Simulation summary

Within r²SCAN, K2MgGeO4 [I-4] is found to have a cell volume per atom of 15.4 Å³/atom.
tetragonal AgCd2GaSe4 [No. 82] was studied in GGA-PBEsol, where its bulk modulus equals 56 GPa.
Within r²SCAN, As2Te2Se [Immm] is found to have a mean density of states in a window of roughly ±0.2 eV centred on EF of 0.444 states/eV per atom.
Within LDA (VWN), hexagonal In2TaAlB8 [No. 191] is found to have a calculated VBM–CBM gap of 0.00 eV.